DFT results

r²SCAN+rVV10 shifted to the HSE06 gap gives Cs2CuI8 (P-1, No. 2) a 589 nm refractive index along an indicatrix axis inclined at 22° to a of 1.04, a refractive index (589 nm, 47° from c) of 1.86 and an index of refraction at 589 nm along a principal axis tilted 43° from b of 4.37.
r²SCAN predicts that CaNi5Ge3 (P4/mbm) has an incompressibility of 126 GPa.
r²SCAN gives Y2CuGa (P21/m) a magnetic polarization J of 0.018 T and a P(EF) of 34 %.
r²SCAN gives TbRu2Si2 (I4/mmm, No. 139) a product of resistivity and electron mean free path along the least favourable axis of 16.4 ×10⁻¹⁶ Ω m².
r²SCAN gives Tl4CdV5O15Cl (P4, No. 75) a formation energy of -2.11 eV/atom.
r²SCAN predicts that Ba2ZnIn3Sn4 (P-4m2, No. 115) has an elastic constant C11 of 56.0 GPa, an elastic constant C12 of 45.2 GPa, an elastic constant C13 of 27.7 GPa, an elastic constant C33 of 70.4 GPa, an elastic constant C44 of 21.5 GPa and an elastic constant C66 of 12.0 GPa.
r²SCAN predicts that RuPt2 (I4/mmm) has an absorptive part of the interband relative permittivity at 0.5 eV of 178, an absorptive part of the interband relative permittivity at 0.75 eV of 117, an absorptive part of the interband relative permittivity at 1 eV of 80, an absorptive part of the interband relative permittivity at 1.25 eV of 57, an absorptive part of the interband relative permittivity at 1.5 eV of 45 and an absorptive part of the interband relative permittivity at 2 eV of 29.
r²SCAN predicts that La2Ag5Zn5 (Pmmm, No. 47) has an unscreened Drude plasma energy of 4.54 eV, a minimum unscreened plasma energy over polarizations of 4.23 eV, a lowest plasmon excitation energy of 10.25 eV, a plasmonic figure of merit −ε′/ε″ at 633 nm of 0.70, a total solar absorptance of an opaque surface of 33 % and a daylight transmittance of a 10 nm film of 33 %.
r²SCAN+U gives LiCoPdO4 (Imma, No. 74) a net magnetization of 0.00 μ_B/atom.
r²SCAN gives Mg5Rh2Pt (Pbam, No. 55) an absorptive part of the interband relative permittivity at 3 eV of 11 and an absorptive part of the interband relative permittivity at 5 eV of 4.2.
r²SCAN+rVV10 predicts that Mg2In2S5 (P-3m1) has a shear modulus of 20.0 GPa, a Young's modulus of 52.0 GPa, a Poisson coefficient of 0.30, a density of 3.64 g/cm³, a bulk modulus (K) of 41.1 GPa and a universal anisotropy factor AU of 1.5.
r²SCAN+rVV10 predicts that Ag3NbSe4 (P-43m, No. 215) has an E_hull of 23 meV per atom, an energy of cohesion of 3.82 eV/atom and a density of 5.29 g/cm³.
r²SCAN+rVV10 predicts that BrF (P212121, No. 19) has a nearest-neighbour Br–F distance of 1.84 Å.
r²SCAN+rVV10 predicts that Sn6TeSe3S2 (C2/m, No. 12) has a nearest-neighbour Sn–S distance of 2.66 Å, a nearest-neighbour Sn–Se distance of 2.75 Å and a nearest-neighbour Sn–Te distance of 3.14 Å.
r²SCAN gives AgAl3 (R-3m) a V/N of 16.3 Å³ per atom.
r²SCAN gives Co4ZnAl5 (P4/mmm, No. 123) a dip position in the reflection spectrum of 610 nm and a reflectivity at the dip wavelength of 51 %.